Calculated properties

With r2SCAN+rVV10, we obtain for tetragonal LiCuIn2Te4 in I-42m, #121 a volume of 31 Å³/atom.
Calculations on trigonal PtS2 (platinum disulfide) in P-3m1, #164 with vdW-DF-cx yield a calculated direct band gap of 0.64 eV.
Calculations on rhombohedral Mn7Fe2S8 in R-3m, #166 with r2SCAN yield a site magnetic moment (max.) of 4.43 μB and a μ_0M of 0.00 T.
Calculations on a (010) slab of triclinic Zn4In15GaO4N16 in P1, #1 with r2SCAN+rVV10 yield a surface energy σ of 1.6 J/m^2.
Calculations on LiNiSbO4 in Pmc21 with r2SCAN+U yield a calculated direct band gap of 1.99 eV.
With strained cells' stresses (r2SCAN), we obtain for monoclinic TlCu3S2 in P2_1/c, #14 a longitudinal elastic constant c_l (input to AMSET) of 67 GPa.
With phonons at Γ and the response to a field (r2SCAN), we obtain for triclinic YScTe2Se2 in P-1, #2 (temperature: 600, bands: hse06, carriers: electrons, doping: 19) a static dielectric constant ε_s (AMSET input) of 27.1 and a polar phonon effective energy ħω_eff of 24 meV.
Calculations on tetragonal Y4ZrRuRhN in I4mm, #107 with r2SCAN (remark: the magnetic order is undecided) yield a magnetic moment per atom of 0.0 μB/atom.